Simulation summary

| Formula | Case | Method | Remark | Result |
|---|---|---|---|---|
| ZnTe (zinc telluride) | substitutional Ge on the Zn site, most stable configuration of each charge state | HSE06 hybrid DFT | not checked against measurements | ΔV_rel (q = +1, E_F = E_V) 14.1 Å^3; relaxation volume of the defect with charge +1, electron chemical potential at the CBM 31.6 Å^3; strain derivative of the defect formation energy, dE_f/dε, for biaxial tension in the (001) plane, q = +1, E_F at the VBM -39 meV/%; strain sensitivity of the charged-state formation energy at the VBM, q = +1, uniaxial tensile stress along [110], signed per unit tensile strain -19 meV/% |
| Ge(111) surface with each topmost Ge atom bonded to one H atom | etch step (*Ge)SiHCl2 + H2O(g) → *GeH + SiHCl2(OH)(g) (H2O breaking the last Si-Ge back bond), lateral cell size: 1.25 nm² | r²SCAN+rVV10 | this method missed its lab check on barriers | reaction barrier measured from the adsorbed initial state 1.27 eV; transition-state energy relative to the separated reactants 1.06 eV; reverse barrier from the adsorbed products 1.91 eV; maximum energy increase from any state to any later state along the reaction path, counting desorption 1.27 eV |